Calculated properties

With DFT (r2SCAN), we obtain for the neutral point defect Va_Pd (site 4 of 6) in tetragonal Pd9GaSn2 in I4mm (vs. pure elements, 24 atoms/cell) a formation energy of 0.94 eV.
Calculations on the (100) surface of Cs2MoOF5 in I4mm (9.7 Å film) with DFT (r2SCAN) yield a surface energy of 0.15 J/m².